First-principles data

Formula	Case	Method	Remark	Areal density of Ti(film)–Sr(electrode) contacts [per nm²]	Minimum distance between Ti in the film and Sr in the electrode [Å]	Mean interfacial bond length between film Ti and electrode Sr [Å]	Areal density of Pb(film)–Sr(electrode) contacts [per nm²]	Minimum distance between Pb in the film and Sr in the electrode [Å]	Mean interfacial bond length between film Pb and electrode Sr [Å]
short-circuited asymmetric capacitor of tetragonal PbTiO3 (001) (P4mm) on SrRuO3(001) with SrO termination, topped by Ir(001)	17 cation planes thick, ending in TiO2, cubic perovskite SrRuO3 and fcc Ir strained to fit the film, abrupt single-domain model, polarized away from the top interface, reached by spontaneous reversal from the opposite polarity, at the interface that the polarization points toward	r2SCAN+rVV10	not checked against measurements; the film reconstructed here	26.6	3.45	3.45	6.6	4.00	4.00